Formula  Space group  System  Theory  Remark  Result  measured
orthorhombic RuAsN(100) surface  Pmn2₁, No. 31  film thickness 4.2 Å  DFT-r2SCAN  doubtful: it includes the strain energy of another functional's geometry  surface energy σ 1.59 J/m²  -
orthorhombic GaIn₃Sb₂As₂  Pmm2, No. 25  -  DFT-PBEsol  -  mean bond length at the Sb site for 4-fold coordination 2.751 Å  -
rhombohedral ScZnAlO₄(11-20) surface  R3m, No. 160  film thickness 6.4 Å  DFT-PBE  -  electron affinity 2.76 eV  -
orthorhombic SnSiGe₂(100) surface  Pmn2₁, No. 31  6.2 Å thick hydrogen-passivated film  DFT-r2SCAN  -  ionization potential (IP) 4.82 eV  -
orthorhombic FeB₄(010) surface  Pnnm, No. 58  film thickness 10.5 Å  DFT-r2SCAN  -  D(E) averaged from about 0.2 eV below to about 0.2 eV above E_F 0.237 states/eV per atom  -
α-cristobalite SiO₂(100) surface  P4₁2₁2, No. 92  film thickness 5.0 Å  DFT-PBEsol  -  electron affinity 2.87 eV  SiO2 (phase not stated): electron affinity = 0.9 eV
orthorhombic La₂CdSi(010) surface  Amm2, No. 38  film thickness 6.8 Å  DFT-PBE  -  D(E) averaged from about 0.2 eV below to about 0.2 eV above E_F 1.283 states/eV per atom  -
Lu2CdS4  Fd-3m  neutral Cd-on-S antisite, 28-atom cell, from the pure elements  PET-OMat-S (machine-learned potential)  -  defect formation enthalpy ΔH_f 4.38 eV  -
monoclinic Si₃CGe₂  Cm, No. 8  neutral Ge_Si (next to 1 C), 30-atom host supercell, chemical potentials taken from the elemental phases  DFT-PBEsol  -  defect formation enthalpy ΔH_f 0.34 eV  -
monoclinic CoC₂N₂S₂  C2/m, No. 12  two-dimensional structure, 1L nanosheet  rev-vdW-DF2  -  magnetic moment 0.14 μB/atom  -
θ-Al₂Cu(101) surface  -  film thickness 3.7 Å  DFT-PBE  -  D(E) averaged from about 0.2 eV below to about 0.2 eV above E_F 0.524 states/eV per atom  -
Zn5S3Se2  R3m  (11-20) surface, 3.9 Å film  DFT-PBE  -  electron affinity 2.87 eV  -
monoclinic GaAl₅  C2/m, No. 12  -  DFT-r2SCAN  doubtful: it includes the strain energy of another functional's geometry  formation enthalpy 0.03 eV/atom  -
beta-tin-type InSb(100) surface  I-4m2, No. 119  film thickness 14.9 Å  DFT-r2SCAN  -  total DOS at the Fermi energy 0.457 states/eV per atom  -
trigonal Ga₂AlAs₂Sb(11-20) surface  P3m1, No. 156  film thickness 4.2 Å  DFT-HSE06  -  electron affinity 3.47 eV  -
cubic BAs(110) surface  -  film thickness 5.1 Å  PET-OMAD-S (machine-learned potential)  -  surface energy σ 1.61 J/m²  -
tetragonal In₅AsSb₄  I-4m2, No. 119  -  DFT-PBE  -  polycrystalline shear modulus in the Voigt-Reuss-Hill approximation 19.93 GPa; E_Hill 51.00 GPa; elastic stiffness coefficient c11 69.10 GPa; elastic stiffness coefficient c12 17.66 GPa; elastic stiffness coefficient c13 29.49 GPa; elastic stiffness coefficient c33 55.02 GPa  -
CaRuO3  Pnma  (100) surface, 5.5 Å film  DFT-PBE  -  vacuum work function 4.39 eV  -
Al₄InGaTe₂Se₄  -  two-dimensional structure  HSE06@PBE  doubtful  ionization potential (IP) 5.92 eV  -
rhombohedral Cu₂InAlO₄(11-20) surface  R-3m, No. 166  film thickness 4.6 Å  DFT-r2SCAN  -  computed lowest direct bandgap 0.568 eV  -
CsHClF  Ima2  (010) surface, 3.4 Å film  SevenNet-l3i5 (machine-learned potential)  -  surface energy σ 0.14 J/m²  -
Li2BeSiO4  C2221  F substituting for O (site 1 of 2), 6.25% F  DFT-PBEsol  -  lattice parameter a 6.936 Å; cell parameter along the b axis 6.992 Å; length of lattice vector c 6.118 Å; mean dopant-site bond length (CN = 2) 1.725 Å; per-atom volume change ΔV/V_0 2.261 %  -
orthorhombic Ga₅As₄Sb(100) surface  Imm2, No. 44  film thickness 8.1 Å  PBE0@PBE  -  ionization potential (IP) 5.54 eV  -
monoclinic Ag(100) surface  C2/m, No. 12  film thickness 8.8 Å  DFT-PBEsol  -  D(E) averaged from about 0.2 eV below to about 0.2 eV above E_F 0.338 states/eV per atom  -